| compound | symmetry | case | functional | remark | result |
|---|---|---|---|---|---|
| ZrAl3-type Pd3Tl | I4/mmm | crystal structure from r2SCAN | r2SCAN + SOC | - | ballistic conductance per area (across the (001) plane) 0.182 ×10¹⁵ S/m²; ballistic conductance per area (across the (100) plane) 0.205 ×10¹⁵ S/m²; ballistic conductance per area (across the (110) plane) 0.197 ×10¹⁵ S/m²; ballistic conductance per area (across the (101) plane) 0.202 ×10¹⁵ S/m²; ballistic conductance per area (across the (111) plane) 0.199 ×10¹⁵ S/m² |
| orthorhombic LaRh3Si2 | Imma | at the r2SCAN equilibrium geometry, lattice constants ordered c < a < b | LAK | - | ballistic conductance per area (across the (001) plane) 0.133 ×10¹⁵ S/m²; ballistic conductance per area (across the (100) plane) 0.223 ×10¹⁵ S/m²; ballistic conductance per area (across the (010) plane) 0.164 ×10¹⁵ S/m²; ballistic conductance per area (across the (110) plane) 0.215 ×10¹⁵ S/m²; ballistic conductance per area (across the (101) plane) 0.186 ×10¹⁵ S/m²; ballistic conductance per area (across the (011) plane) 0.145 ×10¹⁵ S/m² |
| cubic Li2RhIn | F-43m | crystal structure from r2SCAN | LAK | - | ballistic conductance per area (across the (001) plane) 0.737 ×10¹⁵ S/m²; ballistic conductance per area (across the (110) plane) 0.694 ×10¹⁵ S/m²; ballistic conductance per area (across the (111) plane) 0.698 ×10¹⁵ S/m² |
| orthorhombic La4C2Br5 | Immm | relaxed using the r2SCAN functional, a the shortest axis and c the longest | HSE06 | without dispersion, so weakly bound layers or chains may lie too far apart | ballistic conductance per area (across the (111) plane) 0.172 ×10¹⁵ S/m² |
| orthorhombic Re2P | Pnma | r2SCAN-relaxed structure, b < a < c | LAK | - | ballistic conductance per area (across the (001) plane) 0.593 ×10¹⁵ S/m²; ballistic conductance per area (across the (100) plane) 0.481 ×10¹⁵ S/m²; ballistic conductance per area (across the (010) plane) 0.577 ×10¹⁵ S/m²; ballistic conductance per area (across the (110) plane) 0.544 ×10¹⁵ S/m²; ballistic conductance per area (across the (101) plane) 0.523 ×10¹⁵ S/m²; ballistic conductance per area (across the (011) plane) 0.592 ×10¹⁵ S/m² |
| orthorhombic LuNiAl2 | Cmcm | after r2SCAN structural relaxation, unit cell with a < c < b | LAK | - | ballistic conductance per area (across the (001) plane) 0.332 ×10¹⁵ S/m²; ballistic conductance per area (across the (100) plane) 0.551 ×10¹⁵ S/m²; ballistic conductance per area (across the (010) plane) 0.372 ×10¹⁵ S/m²; ballistic conductance per area (across the (110) plane) 0.546 ×10¹⁵ S/m²; ballistic conductance per area (across the (101) plane) 0.504 ×10¹⁵ S/m²; ballistic conductance per area (across the (011) plane) 0.385 ×10¹⁵ S/m² |
| CuSe2 | Pa-3 | r2SCAN structure | r²SCAN | - | ballistic conductance per area (across the (001) plane) 0.469 ×10¹⁵ S/m²; ballistic conductance per area (across the (110) plane) 0.486 ×10¹⁵ S/m²; ballistic conductance per area (across the (111) plane) 0.509 ×10¹⁵ S/m² |
| fluorite-type niobium dihydride | - | crystal structure from r2SCAN | PBEsol | - | ballistic conductance per area (across the (001) plane) 0.942 ×10¹⁵ S/m²; ballistic conductance per area (across the (110) plane) 0.909 ×10¹⁵ S/m²; ballistic conductance per area (across the (111) plane) 0.897 ×10¹⁵ S/m² |
| orthorhombic ScPdGa | Pnma | r2SCAN-relaxed structure, b < a < c | HSE06 | - | ballistic conductance per area (across the (111) plane) 0.579 ×10¹⁵ S/m² |
| Mg2Ni3Si | R-3m | - | PBEsol | not checked against measurements | ballistic conductance per area (across the (0001) plane) 0.663 ×10¹⁵ S/m²; ballistic conductance per area (across the (10-10) plane) 0.330 ×10¹⁵ S/m²; ballistic conductance per area (across the (11-20) plane) 0.323 ×10¹⁵ S/m²; ballistic conductance per area (across the (10-11) plane) 0.350 ×10¹⁵ S/m²; ballistic conductance per area (mean over all planes) 0.447 ×10¹⁵ S/m² |
| tetragonal Zr2Ag | I4/mmm | crystal structure from r2SCAN | r²SCAN | - | ballistic conductance per area (across the (001) plane) 0.452 ×10¹⁵ S/m²; ballistic conductance per area (across the (100) plane) 0.441 ×10¹⁵ S/m²; ballistic conductance per area (across the (110) plane) 0.417 ×10¹⁵ S/m²; ballistic conductance per area (across the (101) plane) 0.437 ×10¹⁵ S/m²; ballistic conductance per area (across the (111) plane) 0.422 ×10¹⁵ S/m² |
| orthorhombic Y4C5 | Pbam | at the r2SCAN equilibrium geometry, lattice constants ordered c < a < b | LAK | - | ballistic conductance per area (across the (111) plane) 0.392 ×10¹⁵ S/m² |
| orthorhombic YPtGe | Pnma | r2SCAN-relaxed structure, b < a < c | HSE06 | - | ballistic conductance per area (across the (111) plane) 0.473 ×10¹⁵ S/m² |
| orthorhombic Y3ReB7 | Cmcm | after r2SCAN structural relaxation, unit cell with a < c < b | LAK | - | ballistic conductance per area (across the (111) plane) 0.247 ×10¹⁵ S/m² |
| orthorhombic YPdSi | Pmmn | after r2SCAN structural relaxation, unit cell with a < c < b | r2SCAN + SOC | - | ballistic conductance per area (across the (111) plane) 0.336 ×10¹⁵ S/m² |
| orthorhombic Sr3Sn5 | Cmcm | r2SCAN-relaxed structure, b < a < c | LAK | - | ballistic conductance per area (across the (111) plane) 0.236 ×10¹⁵ S/m² |
| orthorhombic Pd2B | Pnnm | - | PBEsol | not checked against measurements | ballistic conductance per area (across the (111) plane) 0.559 ×10¹⁵ S/m²; ballistic conductance per area (mean over all planes) 0.633 ×10¹⁵ S/m² |
| tetragonal Ba5Sn3 | I4/mcm | crystal structure from r2SCAN | r2SCAN + SOC | its Fermi surface is small, so slight doping could change this greatly | ballistic conductance per area (across the (001) plane) 0.0211 ×10¹⁵ S/m²; ballistic conductance per area (across the (100) plane) 0.0460 ×10¹⁵ S/m²; ballistic conductance per area (across the (110) plane) 0.0476 ×10¹⁵ S/m²; ballistic conductance per area (across the (101) plane) 0.0433 ×10¹⁵ S/m²; ballistic conductance per area (across the (111) plane) 0.0458 ×10¹⁵ S/m² |
| orthorhombic BaAl2Si2 | Cmcm | after r2SCAN structural relaxation, unit cell with a < c < b | PBEsol | - | ballistic conductance per area (across the (111) plane) 0.176 ×10¹⁵ S/m² |
| half-Heusler MgNiSb | - | crystal structure from r2SCAN | r²SCAN | - | ballistic conductance per area (across the (001) plane) 0.709 ×10¹⁵ S/m²; ballistic conductance per area (across the (110) plane) 0.697 ×10¹⁵ S/m²; ballistic conductance per area (across the (111) plane) 0.738 ×10¹⁵ S/m² |
| CrB-type VB | Cmcm | - | RPBE | not checked against measurements | ballistic conductance per area (across the (001) plane) 0.610 ×10¹⁵ S/m²; ballistic conductance per area (across the (100) plane) 0.474 ×10¹⁵ S/m²; ballistic conductance per area (across the (010) plane) 0.608 ×10¹⁵ S/m²; ballistic conductance per area (across the (110) plane) 0.493 ×10¹⁵ S/m²; ballistic conductance per area (across the (101) plane) 0.537 ×10¹⁵ S/m²; ballistic conductance per area (across the (011) plane) 0.610 ×10¹⁵ S/m² |
| β-molybdenum monoboride | - | - | r2SCAN + SOC | not checked against measurements | ballistic conductance per area (across the (001) plane) 1.22 ×10¹⁵ S/m²; ballistic conductance per area (across the (100) plane) 0.895 ×10¹⁵ S/m²; ballistic conductance per area (across the (010) plane) 0.972 ×10¹⁵ S/m²; ballistic conductance per area (across the (110) plane) 0.915 ×10¹⁵ S/m²; ballistic conductance per area (across the (101) plane) 1.04 ×10¹⁵ S/m²; ballistic conductance per area (across the (011) plane) 1.18 ×10¹⁵ S/m² |
| tetragonal LaAl4 | I4/mmm | crystal structure from r2SCAN | PBEsol | - | ballistic conductance per area (across the (001) plane) 0.648 ×10¹⁵ S/m²; ballistic conductance per area (across the (100) plane) 0.535 ×10¹⁵ S/m²; ballistic conductance per area (across the (110) plane) 0.542 ×10¹⁵ S/m²; ballistic conductance per area (across the (101) plane) 0.548 ×10¹⁵ S/m²; ballistic conductance per area (across the (111) plane) 0.546 ×10¹⁵ S/m² |
| orthorhombic NbIr | Pmma | r2SCAN-relaxed structure, b < c < a | r²SCAN | - | ballistic conductance per area (across the (111) plane) 0.998 ×10¹⁵ S/m² |
| tetragonal KCu4Se3 | P4/mmm | crystal structure from r2SCAN | PBEsol | - | ballistic conductance per area (across the (001) plane) 0.101 ×10¹⁵ S/m²; ballistic conductance per area (across the (100) plane) 0.287 ×10¹⁵ S/m²; ballistic conductance per area (across the (110) plane) 0.272 ×10¹⁵ S/m²; ballistic conductance per area (across the (101) plane) 0.271 ×10¹⁵ S/m²; ballistic conductance per area (across the (111) plane) 0.264 ×10¹⁵ S/m² |
| ZrAu4 | Pnma | r2SCAN structure, axes b < a < c | HSE06 | - | ballistic conductance per area (across the (111) plane) 0.381 ×10¹⁵ S/m² |
| HfSb | P213 | r2SCAN structure | HSE06 | - | ballistic conductance per area (across the (001) plane) 0.413 ×10¹⁵ S/m²; ballistic conductance per area (across the (110) plane) 0.410 ×10¹⁵ S/m²; ballistic conductance per area (across the (111) plane) 0.423 ×10¹⁵ S/m² |
| hexagonal Zr3Cu4Ge2 | P-62m | crystal structure from r2SCAN | r2SCAN + SOC | - | ballistic conductance per area (across the (0001) plane) 0.204 ×10¹⁵ S/m²; ballistic conductance per area (across the (10-10) plane) 0.220 ×10¹⁵ S/m²; ballistic conductance per area (across the (11-20) plane) 0.219 ×10¹⁵ S/m²; ballistic conductance per area (across the (10-11) plane) 0.226 ×10¹⁵ S/m² |
| trigonal HfCu2P2 | P-3m1 | crystal structure from r2SCAN | PBEsol | - | ballistic conductance per area (across the (0001) plane) 0.225 ×10¹⁵ S/m²; ballistic conductance per area (across the (10-10) plane) 0.183 ×10¹⁵ S/m²; ballistic conductance per area (across the (11-20) plane) 0.178 ×10¹⁵ S/m²; ballistic conductance per area (across the (10-11) plane) 0.187 ×10¹⁵ S/m² |
| orthorhombic CaPtGe2 | Immm | relaxed using the r2SCAN functional, a the shortest axis and c the longest | HSE06 | - | ballistic conductance per area (across the (001) plane) 0.285 ×10¹⁵ S/m²; ballistic conductance per area (across the (100) plane) 0.429 ×10¹⁵ S/m²; ballistic conductance per area (across the (010) plane) 0.210 ×10¹⁵ S/m²; ballistic conductance per area (across the (110) plane) 0.388 ×10¹⁵ S/m²; ballistic conductance per area (across the (101) plane) 0.422 ×10¹⁵ S/m²; ballistic conductance per area (across the (011) plane) 0.237 ×10¹⁵ S/m² |
| TiRuSi | Pnma | r2SCAN structure, axes b < a < c | LAK | - | ballistic conductance per area (across the (001) plane) 0.114 ×10¹⁵ S/m²; ballistic conductance per area (across the (100) plane) 0.0864 ×10¹⁵ S/m²; ballistic conductance per area (across the (010) plane) 0.109 ×10¹⁵ S/m²; ballistic conductance per area (across the (110) plane) 0.102 ×10¹⁵ S/m²; ballistic conductance per area (across the (101) plane) 0.102 ×10¹⁵ S/m²; ballistic conductance per area (across the (011) plane) 0.116 ×10¹⁵ S/m² |
| L21 Pd2ZrAl | - | crystal structure from r2SCAN | HSE06 | the lattice has imaginary phonons at 295 K in one or more functionals | ballistic conductance per area (across the (001) plane) 0.591 ×10¹⁵ S/m²; ballistic conductance per area (across the (110) plane) 0.654 ×10¹⁵ S/m²; ballistic conductance per area (across the (111) plane) 0.699 ×10¹⁵ S/m² |